With DFT (r2SCAN), we obtain for GaZnY in P6₃mc a net spin moment of 0.0 Bohr magnetons per atom.
Calculations on sodium iron trifluoride in Cc with r2SCAN+U yield a net spin moment of 0.0 Bohr magnetons per atom.
With r2SCAN+rVV10, we obtain for calcium hydride chloride in P6₃/mmc a net spin moment of 0.0 Bohr magnetons per atom.
Calculations on CdNb₃ in Pm-3n with DFT (r2SCAN) yield a net spin moment of 0.0 Bohr magnetons per atom.
With r2SCAN+rVV10, we obtain for HgKr₃ in P6₃/mmc a net spin moment of 0.0 Bohr magnetons per atom.
Calculations on TaTiH₄ in P4/mmm with DFT (r2SCAN) yield a net spin moment of 0.0 Bohr magnetons per atom.
Calculations on Al₂Pd₄MgSi in P4/mmm with DFT (r2SCAN) yield a net spin moment of 0.0 Bohr magnetons per atom.
Calculations on TaZr₃CN₃ in Pm-3m with DFT (r2SCAN) yield a net spin moment of 0.0 Bohr magnetons per atom.
Calculations on NiSrPF in P4/nmm with DFT (r2SCAN) yield a net spin moment of 0.0 Bohr magnetons per atom.
With DFT (r2SCAN), we obtain for Sr5Au4 in P21/c a net spin moment of 0.0 Bohr magnetons per atom.
With DFT (r2SCAN), we obtain for Zn₂YLi in Fm-3m a net spin moment of 0.0 Bohr magnetons per atom.
Calculations on La3MgO in Pm-3m with DFT (r2SCAN) yield a net spin moment of 0.0 Bohr magnetons per atom.